## V2AlC in P63/mmc, hexagonal, diffusion of interstitial tantalum
DFT (r2SCAN) results
Ta magnetic moment at the saddle point: 0 Bohr magnetons
relaxation volume ΔV_rel at the transition state: 22.6 Å^3
d_min(Ta-Al) at the TS: 2.43 Å
d_min(Ta-V) at the TS: 2.50 Å